First-principles data

- methylated amorphous SiO2 (a model of SiOCH), with 2.8 Si-CH3 and 1.4 OH per nm², reaction C-H* + RuO4 → C-(RuO4·H)* at a full inhibitor layer of HCOOH (bound by HCOOH + OH* → CHO2* + H2O; 1.4 per nm²), 1.45 nm² cell: r2SCAN+rVV10 (remark: one patch of a glass that a learned potential made; the slab may have a lower form) interatomic distance between the reacting hydrogen and oxygen atoms at the transition state 1.11 Å, interatomic distance between the reacting oxygen and carbon atoms at the transition state 2.24 Å, interatomic distance between the reacting carbon and hydrogen atoms at the transition state 1.51 Å